Computed values

RbKCeBr6 (space group P-31c, #163) was studied in r²SCAN+rVV10, where its Rb 4p electron count per atom (filled states) equals 6.0, its band center ε_4p − E_VBM of occupied Rb states equals -8.91 eV, its K 3p electron count per atom (filled states) equals 6.0, its band center ε_3p − E_VBM of occupied K states equals -11.60 eV, its Ce 5d electron count per atom (filled states) equals 2.0 and its Ce 4f electron count per atom (filled states) equals 1.0.
Y2BiIrO8 (space group Cmmm, #65) was studied in DFT (r2SCAN), where its Y 4d electron count per atom (filled states) equals 1.1, its band center ε_4d − E_VBM of occupied Y states equals -3.23 eV, its Bi 6s electron count per atom (filled states) equals 1.2, its band center ε_6s − E_VBM of occupied Bi states equals -9.35 eV, its Bi 6p electron count per atom (filled states) equals 1.1 and its band center ε_6p − E_VBM of occupied Bi states equals -4.57 eV.
Within r²SCAN+rVV10, Ba8PN3Br4 (space group R-3m) is found to have a Br 4p electron count per atom (filled states) of 5.7 and a band center ε_4p − E_VBM of occupied Br states of -4.21 eV.
MoMnInC (space group P-3m1, #164) was studied in DFT (r2SCAN), where its Mo 4d electron count per atom (filled states) equals 5.2, its Mo 4d-band center vs. E_F (occupied states) equals -3.38 eV, its Mn 3d electron count per atom (filled states) equals 5.6, its Mn 3d-band center vs. E_F (occupied states) equals -2.87 eV, its In 5s electron count per atom (filled states) equals 1.1 and its In 5s-band center vs. E_F (occupied states) equals -6.46 eV.
Within DFT (r2SCAN), TiMnGe (space group P-62m) is found to have a Ti 3d electron count per atom (filled states) of 3.0, a Ti 3d-band center vs. E_F (occupied states) of -1.69 eV, a Mn 3d electron count per atom (filled states) of 5.7, a Mn 3d-band center vs. E_F (occupied states) of -2.74 eV, a Ge 4s electron count per atom (filled states) of 1.4 and a Ge 4s-band center vs. E_F (occupied states) of -9.45 eV.
Within DFT (r2SCAN), Hf4Co3Ru (space group I4/mmm, #139) is found to have a Hf 5d electron count per atom (filled states) of 3.1, a Hf 5d-band center vs. E_F (occupied states) of -2.67 eV, a Co 3d electron count per atom (filled states) of 7.8, a Co 3d-band center vs. E_F (occupied states) of -2.43 eV, a Ru 4d electron count per atom (filled states) of 7.4 and a Ru 4d-band center vs. E_F (occupied states) of -2.88 eV.
Within DFT (r2SCAN), Ce4ON3 (space group Cmmm, #65) is found to have a N 2p electron count per atom (filled states) of 3.9 and a N 2p-band center vs. E_F (occupied states) of -2.99 eV.
NbMoPt6 (space group Pmm2, #25) was studied in DFT (r2SCAN), where its Nb 4d electron count per atom (filled states) equals 4.1, its Nb 4d-band center vs. E_F (occupied states) equals -3.60 eV, its Mo 4d electron count per atom (filled states) equals 5.1, its Mo 4d-band center vs. E_F (occupied states) equals -3.28 eV, its Pt 5d electron count per atom (filled states) equals 8.9 and its Pt 5d-band center vs. E_F (occupied states) equals -3.89 eV.
HfZrCoCu (space group Amm2, #38) was studied in DFT (r2SCAN), where its Hf 5d electron count per atom (filled states) equals 3.2, its Hf 5d-band center vs. E_F (occupied states) equals -2.14 eV, its Zr 4d electron count per atom (filled states) equals 3.2, its Zr 4d-band center vs. E_F (occupied states) equals -2.15 eV, its Co 3d electron count per atom (filled states) equals 7.8 and its Co 3d-band center vs. E_F (occupied states) equals -2.05 eV.
La6Pt5Cu (space group P-1, #2) was studied in DFT (r2SCAN), where its La 5d electron count per atom (filled states) equals 2.2, its La 5d-band center vs. E_F (occupied states) equals -2.68 eV, its La 4f electron count per atom (filled states) equals 0.2, its La 4f-band center vs. E_F (occupied states) equals -2.51 eV, its Pt 5d electron count per atom (filled states) equals 8.9 and its Pt 5d-band center vs. E_F (occupied states) equals -3.41 eV.
Ba3InN (space group P-1, #2) was studied in r²SCAN+rVV10, where its N 2p electron count per atom (filled states) equals 4.7 and its N 2p-band center vs. E_F (occupied states) equals -1.88 eV.
Within r²SCAN+rVV10, C4H8ClF2NO2 (space group P21/c) is found to have a N 2p electron count per atom (filled states) of 3.9, a band center ε_2p − E_VBM of occupied N states of -7.08 eV, a Cl 3p electron count per atom (filled states) of 5.7, a band center ε_3p − E_VBM of occupied Cl states of -0.26 eV, a F 2p electron count per atom (filled states) of 5.3 and a band center ε_2p − E_VBM of occupied F states of -5.17 eV.
Ba2Pt4AgAs3 (space group P-4m2, #115) was studied in DFT (r2SCAN), where its Ba 5p electron count per atom (filled states) equals 6.0, its Ba 5p-band center vs. E_F (occupied states) equals -13.20 eV, its Pt 5d electron count per atom (filled states) equals 9.1, its Pt 5d-band center vs. E_F (occupied states) equals -3.21 eV, its Ag 4d electron count per atom (filled states) equals 9.8 and its Ag 4d-band center vs. E_F (occupied states) equals -4.78 eV.
Within DFT (r2SCAN), ordered BaPt2Sb1.5As0.5 (space group P-4m2, #115) is found to have a Ba 5p electron count per atom (filled states) of 6.0, a Ba 5p-band center vs. E_F (occupied states) of -13.40 eV, a Pt 5d electron count per atom (filled states) of 9.1, a Pt 5d-band center vs. E_F (occupied states) of -3.36 eV, a Sb 5s electron count per atom (filled states) of 1.7 and a Sb 5s-band center vs. E_F (occupied states) of -9.83 eV.
Within r²SCAN+U, Bi6VO8(PO4)2 (space group C2) is found to have a Bi 6s electron count per atom (filled states) of 1.8, a band center ε_6s − E_VBM of occupied Bi states of -8.55 eV, a Bi 6p electron count per atom (filled states) of 1.3, a band center ε_6p − E_VBM of occupied Bi states of -4.10 eV, a V 3d electron count per atom (filled states) of 3.0 and a band center ε_3d − E_VBM of occupied V states of -3.06 eV.
C8H11N3O4 (space group P2_1, #4) was studied in r²SCAN+rVV10, where its N 2p electron count per atom (filled states) equals 3.9 and its band center ε_2p − E_VBM of occupied N states equals -6.13 eV.